Simulation summary

InBP2 (R3m), +2.4% uniaxial strain along [1-100] | r2SCAN | theoretical band gap: 0.17 eV
Ca2GeO4 (Ama2, orthorhombic) | LDA | hole mass (harmonic mean over directions): 1.130 m_e
InGaAl2O6 (R-3, rhombohedral), uniaxial strain ε = -1% along [0001] | PET-OMAD-S (machine-learned potential) | mean lattice thermal conductivity at 300 K: 8.703 W/(m K) | lattice thermal conductivity across the c axis at 300 K: 9.431 W/(m K) | lattice thermal conductivity along the c axis at 300 K: 7.247 W/(m K) | mean lattice thermal conductivity at 300 K with a single isotope of each element: 8.725 W/(m K)
ScIn2AlO6 (C2/m) | MACE-MPA-0+D3(BJ) (machine-learned potential) (remark: without LO-TO splitting) | highest zone-center phonon frequency: 679 cm⁻¹
CaPtN (P4_2/mmc, tetragonal) | PBEsol | volume: 16.4 Å³ per atom
scheelite-type ScVO4 | PBEsol | mean electronic relative permittivity: 6.182 | long-wavelength refractive index (mean over directions): 2.486 | birefringence (extraordinary less ordinary index): -0.175
MgPb2SnTe2S2 (P2/m) | HSE06 | theoretical band gap: 0.22 eV
NiCu3In2 (P-3m1, trigonal), +1.2% equibiaxial strain in (10-10) | PBEsol+DMFT | largest lasting moment of a d shell in the paramagnet: 0.043 μB | largest instantaneous moment of a d shell: 0.937 μB | mass enhancement of the quasiparticles: 1.135
SrBr3 (P-1, triclinic) | evGW0@PBEsol | theoretical band gap: 3.87 eV
Mg2SnPbS2Se2 (Cm, monoclinic) | PBEsol | lowest optical phonon at the zone centre (negative if imaginary): 55.11 cm⁻¹
RuRhPtAl3 (Amm2, orthorhombic), +3% equibiaxial strain in (001) | PBEsol | lowest optical phonon at the zone centre (negative if imaginary): 103.8 cm⁻¹
NaCl-type GaN, (111) biaxial strain, ε∥ = -3%, ε⊥ = 0 | r2SCAN | lowest optical phonon at the zone centre (negative if imaginary): 331.2 cm⁻¹